Simulation summary

Compound	Symmetry	Method	Result
O8 Rh1 Sr4 Ta1	Cmmm	DFT (r2SCAN)	rms displacement of Ta along the a axis at 298 K 0.049 Å; root mean square displacement (RMSD) of Ta along the crystallographic b axis at 298 K 0.063 Å; square root of the c-axis mean-square displacement (MSD) of Ta at 298 K 0.049 Å; rms displacement of O along the a axis at 298 K 0.097 Å; root mean square displacement (RMSD) of O along the crystallographic b axis at 298 K 0.089 Å; square root of the c-axis mean-square displacement (MSD) of O at 298 K 0.096 Å
SrSn4(PO4)6	R-3	DFT (r2SCAN)	square root of the c-axis mean-square displacement (MSD) of O at 298 K 0.107 Å; u_rms of O perpendicular to c at 298 K 0.103 Å
Cr2 O6 Re1	P42/mnm	r2SCAN+U	square root of the c-axis mean-square displacement (MSD) of Cr at 298 K 0.048 Å; u_rms of Cr perpendicular to c at 298 K 0.053 Å; square root of the c-axis mean-square displacement (MSD) of Re at 298 K 0.043 Å; u_rms of Re perpendicular to c at 298 K 0.047 Å; square root of the c-axis mean-square displacement (MSD) of O at 298 K 0.060 Å; u_rms of O perpendicular to c at 298 K 0.068 Å
H1 K3 Mo1 O1 S4	Pmn21	r2SCAN+rVV10	rms displacement of O along the a axis at 298 K 0.163 Å; root mean square displacement (RMSD) of O along the crystallographic b axis at 298 K 0.166 Å; square root of the c-axis mean-square displacement (MSD) of O at 298 K 0.128 Å; rms displacement of H along the a axis at 298 K 0.271 Å; root mean square displacement (RMSD) of H along the crystallographic b axis at 298 K 0.254 Å; square root of the c-axis mean-square displacement (MSD) of H at 298 K 0.190 Å
RhVO4 (rhodium vanadate)	Cmcm	DFT (r2SCAN)	rms displacement of O along the a axis at 298 K 0.081 Å; root mean square displacement (RMSD) of O along the crystallographic b axis at 298 K 0.082 Å; square root of the c-axis mean-square displacement (MSD) of O at 298 K 0.080 Å
Hf1 Li1 Rb1 S3	Cmcm	DFT (r2SCAN)	rms displacement of Hf along the a axis at 298 K 0.075 Å; root mean square displacement (RMSD) of Hf along the crystallographic b axis at 298 K 0.109 Å; square root of the c-axis mean-square displacement (MSD) of Hf at 298 K 0.083 Å; rms displacement of S along the a axis at 298 K 0.088 Å; root mean square displacement (RMSD) of S along the crystallographic b axis at 298 K 0.101 Å; square root of the c-axis mean-square displacement (MSD) of S at 298 K 0.090 Å
Bi3 In1 S6	Cmc21	r2SCAN+rVV10	rms displacement of Bi along the a axis at 298 K 0.154 Å; root mean square displacement (RMSD) of Bi along the crystallographic b axis at 298 K 0.148 Å; square root of the c-axis mean-square displacement (MSD) of Bi at 298 K 0.125 Å; rms displacement of In along the a axis at 298 K 0.139 Å; root mean square displacement (RMSD) of In along the crystallographic b axis at 298 K 0.121 Å; square root of the c-axis mean-square displacement (MSD) of In at 298 K 0.094 Å
cryolite-type Na3ScCl6	-	DFT (r2SCAN)	rms displacement of Cl along the a axis at 298 K 0.159 Å; root mean square displacement (RMSD) of Cl along the crystallographic b axis at 298 K 0.150 Å; square root of the c-axis mean-square displacement (MSD) of Cl at 298 K 0.164 Å
F6 Ga1 In1 V1	P312	r2SCAN+U	square root of the c-axis mean-square displacement (MSD) of F at 298 K 0.170 Å; u_rms of F perpendicular to c at 298 K 0.141 Å
Ba3In2O6	I4/mmm	DFT (r2SCAN)	square root of the c-axis mean-square displacement (MSD) of Ba at 298 K 0.082 Å; u_rms of Ba perpendicular to c at 298 K 0.093 Å; square root of the c-axis mean-square displacement (MSD) of In at 298 K 0.075 Å; u_rms of In perpendicular to c at 298 K 0.069 Å; square root of the c-axis mean-square displacement (MSD) of O at 298 K 0.121 Å; u_rms of O perpendicular to c at 298 K 0.115 Å
Bi2 I1 O4 Y1	P4/mmm	DFT (r2SCAN)	square root of the c-axis mean-square displacement (MSD) of Y at 298 K 0.089 Å; u_rms of Y perpendicular to c at 298 K 0.071 Å; square root of the c-axis mean-square displacement (MSD) of Bi at 298 K 0.078 Å; u_rms of Bi perpendicular to c at 298 K 0.075 Å; square root of the c-axis mean-square displacement (MSD) of O at 298 K 0.096 Å; u_rms of O perpendicular to c at 298 K 0.081 Å
F7 Ge1 Y1	P21	DFT (r2SCAN)	rms displacement of F along the a axis at 298 K 0.124 Å; root mean square displacement (RMSD) of F along the crystallographic b axis at 298 K 0.127 Å; square root of the c-axis mean-square displacement (MSD) of F at 298 K 0.104 Å